When the reaction [C2H3O2]* + Ru(EtCp)(NC4H4) → EtCp* + [C2H3O2]Ru(NC4H4) (Ru(EtCp)(NC4H4) = (ethylcyclopentadienyl)(pyrrolyl)ruthenium) at a full inhibitor layer of acetic acid (bound by AcOH + OH* → C2H3O2* + H2O; 3.4 per nm²), less one molecule per cell, on non-crystalline SiO₂ with 4.1 surface OH groups per square nanometer (1.45 nm² cell, gas at 10 Pa) is calculated with transition-state theory on optB88-vdW//r2SCAN+rVV10 (remark: not checked against measurements; from a constrained structure, not a true saddle; one patch of a glass that a learned potential made; the slab has a lower form; with estimated vibrations), the log10 of the net rate per site in s⁻¹, ignoring competing reactions (150 °C) is -27.7, the log10 of the net rate per site in s⁻¹, ignoring competing reactions (250 °C) is -22.3 and the log10 of the net rate per site in s⁻¹, ignoring competing reactions (350 °C) is -18.9. When the reaction CH2NH* → CHNH* + H* on Si-terminated ZrSi2(021) (axes c < a < b) is calculated with rev-vdW-DF2 (remark: not checked against measurements), the reaction energy (each species adsorbed separately) is -0.06 eV.